Simulation summary

1. RbCuHfSe3 in Cmcm, temperature: 300: DFT-r2SCAN r2SCAN-BTE phonon thermal conductivity at 300 K, maximised over all directions 2.25 W m⁻¹ K⁻¹, average lattice thermal conductivity κ_L at 300 K without isotope scattering (Boltzmann transport equation, r2SCAN) 1.55 W m⁻¹ K⁻¹, relative weight of four-phonon processes in the scattering of heat-conducting phonons at 300 K (r2SCAN Boltzmann transport) 17.6 %, MFP below which phonons contribute 50% of κ_lat at 300 K (r²SCAN, BTE) 11.6 nm, lattice thermal conductivity along the a axis at 300 K from the Boltzmann transport equation with r2SCAN 2.25 W m⁻¹ K⁻¹, b-axis κ_l at T = 300 K obtained by solving the BTE with the r²SCAN functional 0.53 W m⁻¹ K⁻¹
2. K2SnS3 in #2: DFT-r2SCAN r2SCAN-BTE phonon thermal conductivity at 300 K, maximised over all directions 0.84 W m⁻¹ K⁻¹
3. Zn2Ge2AsP3 in C2: DFT-r2SCAN r2SCAN-BTE phonon thermal conductivity at 300 K, maximised over all directions 30.83 W m⁻¹ K⁻¹
4. Ba3In2P4 in C2/c: DFT-r2SCAN r2SCAN-BTE phonon thermal conductivity at 300 K, maximised over all directions 1.47 W m⁻¹ K⁻¹
5. MgCdSn2As4 in #82: r2SCAN+rVV10 r2SCAN-BTE phonon thermal conductivity at 300 K, maximised over all directions 7.99 W m⁻¹ K⁻¹
6. BaSrCe2O6 in P21/m: DFT-r2SCAN r2SCAN-BTE phonon thermal conductivity at 300 K, maximised over all directions 1.76 W m⁻¹ K⁻¹
7. Sm3GaO6 in #36: DFT-r2SCAN r2SCAN-BTE phonon thermal conductivity at 300 K, maximised over all directions 6.25 W m⁻¹ K⁻¹
8. Mg3TeSe2 in #36, temperature: 300: DFT-r2SCAN r2SCAN-BTE phonon thermal conductivity at 300 K, maximised over all directions 11.02 W m⁻¹ K⁻¹, average lattice thermal conductivity κ_L at 300 K without isotope scattering (Boltzmann transport equation, r2SCAN) 10.08 W m⁻¹ K⁻¹, relative weight of four-phonon processes in the scattering of heat-conducting phonons at 300 K (r2SCAN Boltzmann transport) 13.2 %, MFP below which phonons contribute 50% of κ_lat at 300 K (r²SCAN, BTE) 97.8 nm, lattice thermal conductivity along the a axis at 300 K from the Boltzmann transport equation with r2SCAN 8.54 W m⁻¹ K⁻¹, b-axis κ_l at T = 300 K obtained by solving the BTE with the r²SCAN functional 9.15 W m⁻¹ K⁻¹
9. SiS in #36: r2SCAN+D4 r2SCAN-BTE phonon thermal conductivity at 300 K, maximised over all directions 16.34 W m⁻¹ K⁻¹, gain in phonon thermal conductivity at 300 K on removing isotope scattering (r2SCAN with a dispersion correction) 1.18 %
10. Sr4CaO5 in #87: DFT-r2SCAN r2SCAN-BTE phonon thermal conductivity at 300 K, maximised over all directions 6.60 W m⁻¹ K⁻¹
11. K2SiN2 in #72: DFT-r2SCAN r2SCAN-BTE phonon thermal conductivity at 300 K, maximised over all directions 18.28 W m⁻¹ K⁻¹
12. CdI2-type SiS2 in #164: r2SCAN+rVV10 r2SCAN-BTE phonon thermal conductivity at 300 K, maximised over all directions 35.53 W m⁻¹ K⁻¹